Simulation summary

Calculations on CoIrAsO₆ (P-31c, #163) (at 600 kelvin) with r2SCAN+U yield a force from third-order IFCs as % of that from second-order IFCs at classical thermal displacements of 17, a four-phonon scattering as a percentage of all scattering of heat-carrying phonons of 7 and an off-diagonal contribution to lattice thermal conductivity in percent of 9.